Simulation summary

## Ir3MoTi2Hf2 in I-4m2, (001)-plane biaxial strain: +1%, cell clamped out of plane
SCAN+rVV10 results
remark: doubtful: the average over energy may be far from the value at the Fermi level itself, and can even change the other way
density of states within about 0.2 eV of the Fermi energy: 0.420 states/eV per atom

## MoSrS3 in Pm-3m, under 1.5 GPa pressure
GGA-PBEsol results
density of states within about 0.2 eV of the Fermi energy: 0.492 states/eV per atom

## Pd5Ti3 in P4/mmm
rev-vdW-DF2 results
density of states within about 0.2 eV of the Fermi energy: 0.700 states/eV per atom

## CuAuLu2 in Pmc21
HSE results
density of states within about 0.2 eV of the Fermi energy: 0.573 states/eV per atom